With LAK on r²SCAN geometries, we obtain for a Zn atom (bonded to 4 O; 2.33 Å from the defect) at interstitial H (charge -1; as H on metal; nearest metals Ga at 1.8 Å, In at 2.0 Å, Zn at 2.3 Å, Ga at 2.9 Å and In at 3.2 Å) in am-InGaZnO4 (remark: such values missed their lab check; a learned potential made the glass; usually not the lowest form at this charge; includes a lasting rearrangement of the glass) a ⁶⁷Zn quadrupolar coupling constant C_Q of -17.7 MHz. Calculations on the reaction Ru(EtCp)(NC4H4) → C11H12NRu* + H* (by C-H scission; Ru(EtCp)(NC4H4) = (ethylcyclopentadienyl)(pyrrolyl)ruthenium) on bare Ru(0001) (1.01 nm² cell) with optB88-vdW//r²SCAN+rVV10 (remark: r2SCAN+rVV10 missed its lab check on barriers; crowded by its periodic images) yield an apparent barrier (transition state vs. separated reactants) of -2.93 eV. With r²SCAN + dilute-defect thermodynamics, we obtain for Al2Ti [Cmmm] (0.2 at.% excess Ti, with the a axis shorter than b) (remark: this method missed its lab check on diffusion in compounds) an E_a,eff(V_Al, ∥b, 300 °C), formation + migration of 3.12 eV and an effective Arrhenius activation energy at 300 °C for interstitial diffusion of Al along [010], defect formation included of 6.18 eV. With DFT-PBEsol, we obtain for the band of the rock of CH3 bonded to Si (mixed with the antisymmetric Si-C stretch of CH3 bonded to Si; the 3rd highest in wavenumber of 3 such; 3 modes per cell) at the reacting site after the step O-H* + SiMe3(NMe2) → O-SiMe3* + HNMe2 on hydroxylated (-111) surface of monoclinic HfO2 with 2.3 terminal OH/nm² and 2.3 bridging OH/nm² (1.3 nm² cell) (remark: such values missed their lab check in r2SCAN+rVV10; the product may have lower forms) an intensity-weighted mean harmonic frequency of 658 cm-1. Calculations on interstitial Ir in diamond cubic Si [Fd-3m] (charge 0, spin 1/2, about Cs symmetry, nucleus: Si with 4 Si at 2.36 to 2.37 Å, 5.95 Å from the atom with the most spin, mean of 2 alike) with DFT-HSE06 (remark: the isotropic part lacks core polarization) yield an A_iso(²⁹Si) of -10.6 MHz and a ²⁹Si anisotropic HFCC A_aniso (A∥ = A_iso + 2A_aniso) of -1.99 MHz. With r²SCAN+rVV10//rev-vdW-DF2, we obtain for the bond-breaking step SiF4* → SiF3* + F* on silicon-precovered molybdenum (110), 14.3 Si nm⁻² (1.12 nm² cell) (remark: the same calculation in rev-vdW-DF2 missed its lab check on clean surfaces' barriers) an activation barrier relative to the adsorbed reactant of 0.99 eV, an E_TS − E(separately adsorbed products) of 1.35 eV and an energy of the activated complex relative to the reactant in the gas phase of 0.73 eV. Calculations on ZrO2, tetragonal, S.G. P42/nmc, 6.25% of cation sites occupied by Si (clamped to the polar phase's (001) plane at +1% biaxial strain, in its own lowest orientation, one quasi-random Zr30Si2O64 cell) with DFT-r2SCAN (remark: not checked against measurements; the tetragonal cell is distorted, and is tetragonal only on average) yield a smallest pseudocubic lattice constant of 5.045 Å, an intermediate pseudocubic lattice parameter of 5.110 Å and a pseudocubic long-axis length of 5.382 Å. With HSE06 + Boltzmann transport with a constant mean free path, we obtain for NaAuGe [Imm2] (r2SCAN structure, axes a < b < c) (remark: not checked against measurements) an orbital magnetoresistance with the field perpendicular to the current (three-axis average, field × mean free path = 100 T nm) of 0.69 %, an orbital magnetoresistance with the field perpendicular to the current (three-axis average, field × mean free path = 1000 T nm) of 27 %, a three-axis-averaged longitudinal orbital magnetoresistance at Bλ = 100 T·nm of 0.44 % and a three-axis-averaged longitudinal orbital magnetoresistance at Bλ = 1000 T·nm of 15 %. Calculations on the band of the bend of OH bonded to Hf and Si (one mode per cell) at the reacting site after the step O-H* + HfCl4 → O-HfCl3* + HCl on α-cristobalite SiO2(101) with 4.9 single silanols per nm² (1.6 nm² cell) with DFT-PBEsol (remark: not checked against measurements; the product may have lower forms) yield an IR band intensity per simulation cell (electric field along the surface normal) of 110 km/mol. Calculations on B2 LuAu [Pm-3m] (r2SCAN structure) with LAK + Boltzmann transport with a constant relaxation time (remark: the same calculation in r2SCAN missed its lab check on Hall coefficients for a constant mean free path) yield an ordinary Hall coefficient R_0 in the weak-field limit at 295 K (negative for electron-like carriers) of 0.746 ×10⁻¹⁰ m³/C. Calculations on C on the O site next to a H interstitial (C_O–H_i) in bixbyite indium oxide [No. 206] (charge +1, atom: O with 1 C at 1.50 Å and 2 In at 2.19 to 2.21 Å, 1.5 Å from the defect) with PBEsol ΔSCF on r²SCAN geometries (remark: such values missed their lab check) yield an O 1s core-level binding energy shift from the defect-free crystal of 1.29 eV. With DFT-r2SCAN, we obtain for an O atom (bonded to 3 In and 1 Zn at 1.91 to 2.21 Å) in indium zinc oxide (amorphous, 2 In per 1 Zn) (defect-free, quenched sample 2) (remark: such values missed their lab check; a learned potential made the glass) a NQCC C_Q for ¹⁷O of 3.32 MHz and an electric-field-gradient (EFG) asymmetry η of 0.55. With DFT-r2SCAN, we obtain for O diffusion in fcc Cu (bulk) (remark: this method missed its lab check) a migration barrier of the interstitial O of 0.59 eV. With optB88-vdW//r²SCAN+rVV10, we obtain for butylamine adsorbed on amorphous Al2O3 film surface with an areal OH density of 7.2/nm² (1.11 nm² cell) (remark: not checked against measurements; one patch of a glass that a learned potential made; the slab has a lower form) an adsorption energy of the intact molecule, negative when bound of -1.78 eV. With r²SCAN molecular dynamics, we obtain for one impact of a neutral 8 eV He atom on clean (100)-oriented tungsten surface (incident along the normal, on a line that passes 1.45 Å from W at the top and 1.35 Å from W 1.5 Å below the top, slab at 0 K, depths below the host's highest atom, negative above it) (remark: one trajectory, not a mean) a ΔPE at 0.7 fs of 0.04 eV, a ΔPE at 4 fs of 0.14 eV, a ΔPE at 7.3 fs of 0.40 eV, a ΔPE at 10.8 fs of 1.00 eV, a ΔPE at 14.5 fs of 2.77 eV and a ΔPE at 15.3 fs of 3.20 eV. Calculations on a Ga atom (bonded to 5 O; 3.87 Å from the defect) at an O vacancy holding one H (charge +1; as H on metal; the missing O was bonded to 2 Ga and 1 Zn; nearest metals Ga at 1.9 Å, Ga at 2.0 Å, Ga at 3.2 Å, Ga at 3.3 Å and Zn at 3.5 Å) in amorphous Ga-Zn oxide (Ga:Zn = 5:1) with HSE06 on r²SCAN geometries (remark: such values missed their lab check; a learned potential made the glass) yield a C_Q (e²qQ/h) of ⁷¹Ga of 8.1 MHz. Calculations on Y2Ir3Ge5 [Ibam] (r2SCAN structure, axes c < a < b) with DFT-r2SCAN yield a specific Sharvin conductance, (111) plane of 0.249 ×10¹⁵ S/m². With DFT-PBEsol, we obtain for polar orthorhombic (Pca21) HfO2 with Zr on 25% of the cation sites, with the dopants filling adjacent cation planes in turn, normal to the polar phase's b axis (stress-free, Hf24Zr8O64 cell, single domain, axis 1 the long one and 3 along the polarization as counted from fluorite) (remark: not checked against measurements) an elastic modulus C44 of 89 GPa, an elastic modulus C55 of 91 GPa and an elastic modulus C66 of 131 GPa. With DFT-r2SCAN, we obtain for C on O's site in ZrO2 [P42/nmc] a Bader charge of the C atom in charge state +6 of 2.32 e and a Bader charge of the C atom in charge state -2 of -1.85 e. Calculations on the gas-phase ion-pair formation e⁻ + SnMe2(OMe)2 → SnMe2(OMe)⁺ + OCH3⁻ + e⁻ with B2GP-PLYP-D3(BJ)//ωB97X-D3(BJ) (remark: not checked against measurements) yield a 0 K thermochemical threshold energy of 8.45 eV. With HSE06-D3(BJ)//r²SCAN+rVV10, we obtain for the reaction N-H* + Ta(NtBu)(NMe2)3 → N-Ta(NHtBu)(NMe2)3* (Ta(NtBu)(NMe2)3 = (tert-butylimido)tris(dimethylamido)tantalum) on amorphous Si3N4 surface with 4.3 NH2 nm⁻² and 4.3 NH nm⁻² (1.16 nm² cell) (remark: r2SCAN+rVV10 missed its lab check on barriers; its edge-sharing tetrahedra may be unusually reactive; one patch of a glass that a learned potential made; the slab has a lower form) an apparent barrier (transition state vs. separated reactants) of -0.54 eV. With CCSD(T)//ωB97X-D3(BJ), we obtain for the gas-phase ion-pair formation e⁻ + GeH2(PMe3) → GeH2⁻ + PMe3⁺ + e⁻ (remark: not checked against measurements) a 0 K thermochemical threshold energy of 8.21 eV. Calculations on F on the As site (FAs) in zincblende indium arsenide [No. 216] (neutral, F relaxed off the site, like an interstitial beside a vacancy, 1e20 defects/cm³) with PBEsol (partly with r²SCAN force constants) + T-matrix and Boltzmann transport (remark: the same calculation in r2SCAN missed its lab check; the host's gap nearly or wholly closes in this functional; rough, as an atom is too loosely held to be harmonic) yield an average inverse relaxation time for phonon-defect scattering at 0.5 THz (force-constant change ΔK only) of 1.4 ns⁻¹, an average inverse relaxation time for phonon-defect scattering at 1 THz (force-constant change ΔK only) of 55 ns⁻¹, an average inverse relaxation time for phonon-defect scattering at 1.5 THz (force-constant change ΔK only) of 65 ns⁻¹ and an average inverse relaxation time for phonon-defect scattering at 2 THz (force-constant change ΔK only) of 60 ns⁻¹. With PBE0-D3(BJ)//ωB97X-D3(BJ), we obtain for the gas-phase dissociative ionization e⁻ + InMe2(NMe2) → InMe2⁺ + NMe2 + 2 e⁻ (remark: not checked against measurements) a 0 K thermochemical threshold energy of 8.35 eV.